Computed values

monoclinic zirconium(IV) oxide (P2_1/c), N_O–H_i center, charge -1, spin 1/2, on the O site with 3 Zr at a mean 2.09 Å, about C1 symmetry, nucleus: Zr with 6 O at 2.13 to 2.28 Å, 1 N at 2.17 Å and 1 H at 2.41 Å, with the most spin / PBEsol on HSE06 geometries (remark: not checked against measurements; this charge is never the stable one) / quadrupole coupling eQVzz/h of ⁹¹Zr: 22.1 MHz
HfZrO4 (Pc), vacancy of Hf next to a vacancy of O, polar orthorhombic phase, Hf and Zr in alternate (001) planes, charge -1, spin 1/2, on the O site with 2 Hf and 1 Zr at a mean 2.11 Å, about C1 symmetry, nucleus: Zr with 7 O at 2.04 to 2.29 Å, 2.1 Å from the atom with the most spin / PBEsol on HSE06 geometries (remark: this charge is never the stable one) / quadrupole coupling eQVzz/h of ⁹¹Zr: -26.2 MHz / net spin on the atom (in its Voronoi cell): -0.012 electrons